Simulation summary

Formula	System	Functional	Wiberg bond order from Ce to the ligand's alcohol O	Ce–O(carboxyl) Wiberg bond index	Lowest Ce–H2O bond order (Wiberg)	Largest Ce–water Wiberg bond order
aqueous [Ce(C4H4O6)(H2O)6]²⁺	square antiprismatic, singlet, ligand bound by 1 alcohol O and 1 carboxyl O, protonated at alcohol O and carboxyl O; ligand, in any protonation state: L-tartrate	ωB97M-V/SMD//B3LYP-D4 with no outer waters	1.25	0.61	0.36	0.42